First-principles data

Task: estimate the HSE result for the (100) facet of TiCo (Pnma, #62) (7.8 Å slab) (remark: doubtful: it includes the strain energy of another functional's geometry).
Answer: specific surface energy 2.50 J m-2

Q: What does PET-MAD-S 1.6 (machine-learned potential) give for Ga2Al6As6BiSb (Cm, #8)?
A: The bulk modulus B0 is 61 GPa.

Task: estimate the r²SCAN+SOC result for SrAu2ZnGa (I-4m2, #119).
Answer: density of states N(E) averaged over approximately EF ± 0.4 eV 0.427 states/eV per atom

Q: What does BEEF-vdW give for a thin film exposing the (10-11) face of AlP3 (t ≈ 10 Å, outermost Al atoms replaced with Ga) (remark: doubtful: the gap is so narrow that the bands may be crossed or inverted)?
A: The calculated min. direct gap is 0.777 eV.